Calculated properties

Calculations on the reaction Ta(NMe2)5 → TaC8H23N4* + C2H6N* + H* (in which further bonds part too; Ta(NMe2)5 = pentakis(dimethylamido)tantalum) on Mo(110) (clean surface) (1.12 nm² cell) with optB88-vdW//r2SCAN+rVV10 (remark: r2SCAN+rVV10 missed its lab check on barriers; a lower path may exist; other bonds change too; the adsorbed molecule has a nearly broken bond) yield an activation barrier from the adsorbed state of 0.37 eV.